CuC5NH5Cl3 [P-1] / r²SCAN+rVV10 / formation energy per atom -0.31 eV/atom